r2SCAN+rVV10 run on La2BiSbTe2 (P-4m2), substitutional Mn on the Bi site, site fraction 1/4 (remark: doubtful: the moment doesn't fit the electron count, so bands are partly filled on this k-mesh) finished: cell spin magnetic moment = 5.556 μ_B, maximum site-projected spin moment = 4.610 μ_B
DFT-LDA run on TiS (I41md), Bi substituting for Ti, 1 in 18 (remark: doubtful) finished: cell spin magnetic moment = 0.002 μ_B, maximum site-projected spin moment = 0.000 μ_B
DFT (PBEsol) run on SrPSe3 (P2_1/c), substitutional Bi on the Se site (site 2 of 3), site fraction 1/24 finished: cell spin magnetic moment = 1 μ_B, maximum site-projected spin moment = 0.209 μ_B
DFT (PBEsol) run on FeSi-type RuGe, substitutional Te on the Ge site, site fraction 1/16 (remark: doubtful: the moment doesn't fit the electron count, so bands are partly filled on this k-mesh) finished: cell spin magnetic moment = 1.294 μ_B, maximum site-projected spin moment = 0.123 μ_B
DFT (r2SCAN) run on YGaF6 (Fm-3m), neutral Ga vacancy, cell size N_atoms = 32 finished: cell spin magnetic moment = 3 μ_B, maximum site-projected spin moment = 0.495 μ_B
r2SCAN+rVV10 run on RbNa2AuO2 (Pnnm), substitutional Pb on the Na site, site fraction 1/16 finished: cell spin magnetic moment = 1 μ_B, maximum site-projected spin moment = 0.118 μ_B
DFT (PBEsol) run on GdAlO3 perovskite (Pnma), Ge substituting for Al, 1 in 8 finished: cell spin magnetic moment = 55 μ_B, maximum site-projected spin moment = 6.764 μ_B
DFT (PBEsol) run on SrNi2As2O8 (R-3), neutral O vacancy (4-fold site), 52-atom cell finished: cell spin magnetic moment = 16 μ_B, maximum site-projected spin moment = 1.565 μ_B
DFT (r2SCAN) run on TiV2MoO10 (P4), neutral V vacancy, 28-atom cell finished: cell spin magnetic moment = 1 μ_B
PBEsol+SOC run on InNbO4 (P2/c), Si substituting for In, 1 in 4 (remark: doubtful: the moment doesn't fit the electron count, so bands are partly filled on this k-mesh) finished: cell spin magnetic moment = 0.717 μ_B, maximum site-projected spin moment = 0.337 μ_B, magnitude of the largest atomic orbital magnetic moment = 0.007 μ_B
r2SCAN+rVV10 run on CrAuF6 (R-3), substitutional Cd on the Cr site, site fraction 1/4 finished: cell spin magnetic moment = 6 μ_B, maximum site-projected spin moment = 1.898 μ_B
HISS run on RhCo3N (Pm-3m), substitutional C on the N site, site fraction 1/8 (remark: doubtful) finished: cell spin magnetic moment = 57 μ_B